First-principles data

When tetrakis(dimethylamido)hafnium adsorbed on a full inhibitor layer of bis(dimethylamino)dimethylsilane (bound by SiMe2(NMe2)2 + H* → SiC4H12N* + C2H7N; 1.9 per nm²), less one molecule per cell, on model Ru native oxide: disordered RuO2 overlayer on Ru(0001), 3.8 OH per nm² (supercell area 1.57 nm², p_gas = 10 Pa) is calculated with transition-state theory on r2SCAN+rVV10 (remark: not checked against measurements; one patch of a glass that a learned potential made; with estimated vibrations), the log10 of the equilibrium fractional coverage by the intact molecule, ignoring reactions (250 °C) is -0.2.
When bis(acetylacetonato)dioxomolybdenum adsorbed on a full inhibitor layer of acetic acid (bound by AcOH + OH* → C2H3O2* + H2O; 5.4 per nm²), less one molecule per cell, on amorphous Al2O3 with 7.2 OH per nm² (1.11 nm² cell, gas at 10 Pa) is calculated with transition-state theory on rev-vdW-DF2//r2SCAN+rVV10 (remark: not checked against measurements; one patch of a glass that a learned potential made; the reference layer relaxed to a lower form; the slab has a lower form; with estimated vibrations), the log10 of the equilibrium fractional coverage by the intact molecule, ignoring reactions (250 °C) is -7.1.
When tetrakis(dimethylamido)hafnium adsorbed on a full inhibitor layer of aniline (bound by aniline → C6H6N* + ½ H2; 3.5 per nm²), less one molecule per cell, on W(110)-(2×1)-O (0.5 ML, threefold hollow sites) (supercell area 1.70 nm², p_gas = 10 Pa) is calculated with transition-state theory on optB88-vdW//r2SCAN+rVV10 (remark: not checked against measurements; with estimated vibrations), the log10 of the equilibrium fractional coverage by the intact molecule, ignoring reactions (250 °C) is -3.4.
We ran transition-state theory on rev-vdW-DF2//r2SCAN+rVV10 on MoCl5 adsorbed on a full inhibitor layer of (dimethylamino)trimethylsilane (bound by SiMe3(NMe2) → SiC3H9* + C2H6N*; 1.1 per nm²) on Mo(110)-(2×1)-O (0.5 ML, threefold hollow sites) (supercell area 1.82 nm², p_gas = 10 Pa) (remark: not checked against measurements; with estimated vibrations) and found that its log10 of the equilibrium fractional coverage by the intact molecule, ignoring reactions (400 °C) is 0.0.
We ran transition-state theory on optB88-vdW//r2SCAN+rVV10 on Mo(CO)6 adsorbed on a full inhibitor layer of 1-hexyne (bound by BuCCH → C6H9* + ½ H2; 5.6 per nm²), less one molecule per cell, on bare TiN(100) (1.78 nm² cell, gas at 10 Pa) (remark: not checked against measurements; with estimated vibrations) and found that its log10 of the equilibrium fractional coverage by the intact molecule, ignoring reactions (250 °C) is -5.8.
We ran transition-state theory on r2SCAN+rVV10 on bis(ethylcyclopentadienyl)ruthenium adsorbed on a full inhibitor layer of acetic acid (bound by AcOH → C2H3O2* + ½ H2; 6.8 per nm²), less one molecule per cell, on bare cobalt(0001) (supercell area 1.47 nm², p_gas = 10 Pa) (remark: not checked against measurements; with estimated vibrations) and found that its log10 of the equilibrium fractional coverage by the intact molecule, ignoring reactions (250 °C) is -10.2.
When Mo(CO)6 adsorbed on amino-functionalized HfO2(001) (monoclinic phase, μ-NH2 coverage 3.8/nm², μ-OH coverage 3.8/nm²) (supercell area 1.06 nm², p_gas = 10 Pa) is calculated with transition-state theory on optB88-vdW//r2SCAN+rVV10 (remark: not checked against measurements; the slab has a lower form), the log10 of the equilibrium fractional coverage by the intact molecule, ignoring reactions (250 °C) is -7.5.
When MoCl5 adsorbed on 4H-SiC(0001):H (one Si–H bond per topmost Si) (supercell area 0.98 nm², p_gas = 10 Pa) is calculated with transition-state theory on optB88-vdW//r2SCAN+rVV10 (remark: not checked against measurements; on the hexagonally stacked one of this polytype's two terraces), the log10 of the equilibrium fractional coverage by the intact molecule, ignoring reactions (250 °C) is -8.8.
When H2 adsorbed on Si(100)-(2×1), with one H on each dimer atom, carrying the product of Si-H* + Ru(C6H6)(chd) → Si-Ru(C6H6)(chd·H)* (supercell area 1.18 nm², p_gas = 10 Pa) is calculated with transition-state theory on rev-vdW-DF2//r2SCAN+rVV10 (remark: not checked against measurements), the log10 of the equilibrium fractional coverage by the intact molecule, ignoring reactions (250 °C) is -7.2.
When bis(ethylcyclopentadienyl)ruthenium adsorbed on a full inhibitor layer of aniline (bound by aniline + OH* → C6H6N* + H2O; 4.3 per nm²), less one molecule per cell, on amorphous InGaZnO4 with 6.9 OH per nm² (1.16 nm² cell, gas at 10 Pa) is calculated with transition-state theory on optB88-vdW//r2SCAN+rVV10 (remark: not checked against measurements; crowded by its periodic images; one patch of a glass that a learned potential made; the slab has a lower form; with estimated vibrations), the log10 of the equilibrium fractional coverage by the intact molecule, ignoring reactions (250 °C) is -3.5.
We ran transition-state theory on ωB97M-V//r2SCAN+rVV10 on H2O adsorbed on a full inhibitor layer of butylphosphonic acid (bound by BuPO3H2 + OH* → PC4H10O3* + H2O; 1.4 per nm²) on amorphous WO3 with 4.1 OH per nm² (a model of tungsten's native oxide) (1.46 nm² cell, gas at 10 Pa) (remark: r2SCAN+rVV10 missed its lab check on layers' densities and losses; one patch of a glass that a learned potential made) and found that its log10 of the equilibrium fractional coverage by the intact molecule, ignoring reactions (250 °C) is -7.1.
We ran transition-state theory on optB88-vdW//r2SCAN+rVV10 on H2 adsorbed on O-MoO2(acac)*-modified a-TiO2 (4.1 OH per square nanometre), the chemisorbed product of O-H* + MoO2(acac)2 → O-MoO2(acac)* + Hacac (supercell area 1.46 nm², p_gas = 10 Pa) (remark: not checked against measurements; one patch of a glass that a learned potential made; the precursor's own reaction is doubtful) and found that its log10 of the equilibrium fractional coverage by the intact molecule, ignoring reactions (250 °C) is -8.1.
We ran transition-state theory on HSE06-D3(BJ)//r2SCAN+rVV10 on H2 adsorbed on hydroxylated monoclinic ZrO2(-111), with 4.5 bridging OH per nm², carrying the product of O-H* + Mo(NMe2)4 → O-Mo(NMe2)3* + HNMe2 (supercell area 1.33 nm², p_gas = 10 Pa) (remark: not checked against measurements; a bond of the adsorbed molecule is much longer than in the gas; includes a rearrangement of the surface; the precursor's own reaction is doubtful) and found that its log10 of the equilibrium fractional coverage by the intact molecule, ignoring reactions (250 °C) is -11.3.
We ran transition-state theory on HSE06-D3(BJ)//r2SCAN+rVV10 on H2 adsorbed on Cu2O(100) with 5.6 bridging OH per nm² (a model of copper's native oxide), carrying the product of O-H* + Ru(dmpd)2 → O-Ru(dmpd)* + Hdmpd (supercell area 1.43 nm², p_gas = 10 Pa) (remark: not checked against measurements; a bond of the adsorbed molecule is much longer than in the gas; the precursor's own reaction is doubtful; the reference surface relaxed to a lower form) and found that its log10 of the equilibrium fractional coverage by the intact molecule, ignoring reactions (250 °C) is -10.1.
We ran transition-state theory on ωB97M-V//r2SCAN+rVV10 on (ethylcyclopentadienyl)(pyrrolyl)ruthenium adsorbed on a full inhibitor layer of (dimethylamino)trimethylsilane (bound by SiMe3(NMe2) + H* → SiC3H9* + C2H7N; 2.8 per nm²) on amorphous SiO2 with 4.1 OH per nm² (1.45 nm² cell, gas at 10 Pa) (remark: not checked against measurements; one patch of a glass that a learned potential made; the slab has a lower form; with estimated vibrations) and found that its log10 of the equilibrium fractional coverage by the intact molecule, ignoring reactions (250 °C) is -7.6.
We ran transition-state theory on optB88-vdW//r2SCAN+rVV10 on bis(2,4-dimethylpentadienyl)ruthenium adsorbed on bare platinum(111) (supercell area 1.07 nm², p_gas = 10 Pa) (remark: not checked against measurements; its electronic state is in doubt; the adsorbed molecule has a nearly broken bond) and found that its log10 of the equilibrium fractional coverage by the intact molecule, ignoring reactions (250 °C) is 0.0.
When MoCl5 adsorbed on a full inhibitor layer of pyridine (bound by pyridine → C5H4N* + ½ H2; 5.2 per nm²) on bare cubic TaN(100), distorted (1.54 nm² cell, gas at 10 Pa) is calculated with transition-state theory on rev-vdW-DF2//r2SCAN+rVV10 (remark: not checked against measurements; each molecule is taken to wait as the bound ion; the adsorbed precursor is ionized, so this holds only at about one per cell; the ideal slab's distortion is peculiar to this cell; the reference layer relaxed to a lower form; with estimated vibrations), the log10 of the equilibrium fractional coverage by the intact molecule, ignoring reactions (400 °C) is 0.0.
We ran transition-state theory on ωB97M-V//r2SCAN+rVV10 on bis(cyclopentadienyl)ruthenium adsorbed on Si0.5Ge0.5(100)-(2×1) slab with one H adsorbed on each atom of the surface dimers (supercell area 1.22 nm², p_gas = 10 Pa) (remark: not checked against measurements; one random arrangement of the alloy) and found that its log10 of the equilibrium fractional coverage by the intact molecule, ignoring reactions (250 °C) is -6.5.
When TiI4 adsorbed on bare copper(111) (supercell area 0.88 nm², p_gas = 10 Pa) is calculated with transition-state theory on rev-vdW-DF2//r2SCAN+rVV10 (remark: this method missed its lab check on desorption), the log10 of the equilibrium fractional coverage by the intact molecule, ignoring reactions (250 °C) is 0.0.
When (cyclopentadienyl)tris(dimethylamido)hafnium adsorbed on wurtzite CoO(0001) with 5.7 bridging OH per nm² (a model of native cobalt oxide) (supercell area 1.40 nm², p_gas = 10 Pa) is calculated with transition-state theory on rev-vdW-DF2//r2SCAN+rVV10 (remark: not checked against measurements; includes a rearrangement of the surface; this method nearly closes the oxide's gap), the log10 of the equilibrium fractional coverage by the intact molecule, ignoring reactions (250 °C) is -8.0.
When bis(ethylcyclopentadienyl)ruthenium adsorbed on a full inhibitor layer of bis(dimethylamino)dimethylsilane (bound by SiMe2(NMe2)2 + H* → SiC4H12N* + C2H7N; 2.0 per nm²) on amorphous MoO3 with an OH density of 4.1 nm⁻², as a model of native Mo oxide (supercell area 1.46 nm², p_gas = 10 Pa) is calculated with transition-state theory on rev-vdW-DF2//r2SCAN+rVV10 (remark: not checked against measurements; one patch of a glass that a learned potential made; with estimated vibrations), the log10 of the equilibrium fractional coverage by the intact molecule, ignoring reactions (250 °C) is -8.6.
When H2 adsorbed on a full inhibitor layer of ethanol (bound by EtOH + OH* → C2H5O* + H2O; 4.7 per nm²) on amorphous Ta2O5 surface bearing 4.7 OH groups per nm² (supercell area 1.27 nm², p_gas = 10 Pa) is calculated with transition-state theory on rev-vdW-DF2//r2SCAN+rVV10 (remark: r2SCAN+rVV10 missed its lab check on layers' densities and losses; one patch of a glass that a learned potential made; the slab has a lower form), the log10 of the equilibrium fractional coverage by the intact molecule, ignoring reactions (250 °C) is -7.6.
We ran transition-state theory on rev-vdW-DF2//r2SCAN+rVV10 on bis(ethylcyclopentadienyl)ruthenium adsorbed on a full inhibitor layer of p-toluidine (bound by toluidine → C7H8N* + ½ H2; 1.9 per nm²) on bare Ru(0001) (1.57 nm² cell, gas at 10 Pa) (remark: not checked against measurements; with estimated vibrations) and found that its log10 of the equilibrium fractional coverage by the intact molecule, ignoring reactions (250 °C) is -8.0.
When tetrakis(tert-butoxo)hafnium adsorbed on amorphous Si2N2O with 1.7 NH2, 3.4 OH and 3.4 NH per nm² (1.18 nm² cell, gas at 10 Pa) is calculated with transition-state theory on rev-vdW-DF2//r2SCAN+rVV10 (remark: not checked against measurements; a lower, reacted state exists; crowded by its periodic images; one patch of a glass that a learned potential made; the slab has a lower form), the log10 of the equilibrium fractional coverage by the intact molecule, ignoring reactions (250 °C) is -9.5.